Simulation summary

According to PET-OMat-S (machine-learned potential), Ta5Hf4Ni (P4/mmm, No. 123) (remark: without LO-TO splitting) has a highest phonon wavenumber at q = 0 (without LO–TO splitting) of 145 1/cm. According to SevenNet-0 (machine-learned potential), Ce2Ir3PdSi4 (P-4m2) (remark: without LO-TO splitting) has a highest phonon wavenumber at q = 0 (without LO–TO splitting) of 379 1/cm.